According to DFT-HSE06, Cd7HgS6Se2 (P3m1) has a calculated electronic band gap of 1.46 eV.
According to r2SCAN+D3(BJ), SnTi2HfS8 (P3m1) (at a pressure of 3 GPa) has a calculated electronic band gap of 0.38 eV.